crystal & theory & forward activation barrier from the adsorbed reactant [eV] & transition-state energy relative to the gas-phase reactant [eV] \\
\hline
C$_{2}$H$_{2}$_ad → 2 CH_ad on Rh(100) & RPBE//rev-vdW-DF2 & 1.25 & -1.31 \\